Calculated properties

In experiments on BaCu2S2 (Pnma), the band gap is 2.3 eV (α). Calculations on α-BaCu2S2 with DFT-HSE06 yield a calculated least direct gap of 2.07 eV.

With DFT-r2SCAN, we obtain for MnCr6VTe12 in P312, no. 149 a shear modulus of 27 GPa and a Young's modulus of 68 GPa.